First-principles data

According to r2SCAN+rVV10, tris(cyclopentadienyl)lanthanum adsorbed on a full inhibitor layer of (dimethylamino)trimethylsilane (bound by SiMe3(NMe2) → SiC5H14N* + ½ H2; 2.0 per nm²), less one molecule per cell, on clean (110) surface of tungsten (surface cell area 1.48 nm²) has a shortest distance from the molecule's C to the surface's W of 2.13 Å, a height of the precursor's La above the undisturbed layer's top heavy atom of -0.3 Å and a net Bader charge of the adsorbed molecule of -1.16 e.